Calculated properties

AM05 predicts that trigonal Al3BN2P2 [P3m1] has an average DOS within approximately ±0.2 eV of the Fermi level of 0.073 states/eV per atom.

DFT-r2SCAN gives Sr2Cd3O5 [Cmmm] an average DOS within approximately ±0.2 eV of the Fermi level of 0.099 states/eV per atom.

BLYP gives orthorhombic HfMo2N [Cmmm] an average DOS within approximately ±0.2 eV of the Fermi level of 0.838 states/eV per atom and a ⟨vF⟩ of 3.325 10⁵ m/s.

r2SCAN+rVV10 predicts that orthorhombic RuTiW2 [Immm] has an average DOS within approximately ±0.2 eV of the Fermi level of 0.548 states/eV per atom and a ⟨vF⟩ of 5.543 10⁵ m/s.